Computed values

[r2SCAN+rVV10] O8ReRuSi in C2221: density = 4.22 g/cm³, energy above competing phases = 82 meV/atom, cohesive energy = 5.61 eV/atom
[r2SCAN] Zr3V2Sn3N in P63/mcm: density = 7.64 g/cm³, energy above competing phases = -51 meV/atom, cohesive energy = 5.34 eV/atom, states at Fermi level = 0.57 per eV per atom
[r2SCAN+rVV10] Li6MgTe4 in Fd-3m: density = 3.42 g/cm³, cohesive energy = 3.01 eV/atom
[r2SCAN] Au3C4Zr6 in P63/mmc: density = 9.46 g/cm³, states at Fermi level = 0.363 per eV per atom
[r2SCAN+rVV10] NaSb2Sn2 in R-3m: density = 5.54 g/cm³, energy above competing phases = 6 meV/atom, cohesive energy = 2.93 eV/atom, states at Fermi level = 0.45 per eV per atom
[r2SCAN] Al2P2SZn in P3m1: density = 2.91 g/cm³, energy above competing phases = 12 meV/atom, cohesive energy = 3.88 eV/atom
[r2SCAN] KO5V2 in C2/m: density = 3.65 g/cm³, cohesive energy = 5.62 eV/atom
[r2SCAN+rVV10] CaSe8Th2Y2 in R-3m: density = 5.54 g/cm³, energy above competing phases = 105 meV/atom, cohesive energy = 5.52 eV/atom
[r2SCAN] Ti10Hg7N6 in P63/mmc: density = 9.94 g/cm³, energy above competing phases = 21 meV/atom, cohesive energy = 4.54 eV/atom, states at Fermi level = 0.39 per eV per atom
[r2SCAN] O6RuTi2 in Pmma: density = 5.16 g/cm³, energy above competing phases = 26 meV/atom, cohesive energy = 6.22 eV/atom, states at Fermi level = 0.20 per eV per atom
[r2SCAN+rVV10] InS in R3m: density = 4.63 g/cm³, energy above competing phases = 14 meV/atom, cohesive energy = 3.54 eV/atom [lab value: InS (Pnnm): density = 5.18 g/cm³]
[optB86b-vdW] GeSe in Cc: density = 5.26 g/cm³, energy above competing phases = 24 meV/atom [lab value: GeSe (orthorhombic, Pnma): density = 5.6 g/cm³ (298 K)]